Ge$_{8}$S$_{3}$Se$_{5}$ (No. 1), neutral germanium self-interstitial, 32-atom simulation cell
functional: HSE06
calculated width of the largest electronic gap close to E$_{F}$: 0.367 eV
calculated highest occupied to lowest unoccupied eigenvalue gap: 0.367 eV

Zr6AlAs2 (P-62m)
functional: HISS
density of states N(E) averaged over approximately E$_{F}$ ± 0.4 eV: 0.268 states/eV per atom